Simulation summary

Crystal & Space group & Theory & Bulk modulus B [GPa] \\
\hline
V$_{4}$CdMg$_{3}$F$_{16}$ & Imm2 & r²SCAN+U & 102 \\
Ta$_{2}$ZrC$_{3}$ & P6$_{3}$/mmc & DFT (r2SCAN) & 292 \\